Formula; Symmetry; Functional; Result
PuSeI; Pmmn; r2SCAN+rVV10; "EFG Vzz (Se) 2.10 ×10²¹ V/m²; EFG asymmetry (Se) 0.99; EFG Vzz (I) -12.0 ×10²¹ V/m²; EFG asymmetry (I) 0.07; I quadrupolar coupling constant CQ (absolute value) 199 MHz; highest ν_NQR(I) 59.7 MHz"
Ir2Ga13; P-1; r2SCAN meta-GGA; atomic volume 17.5 Å^3/atom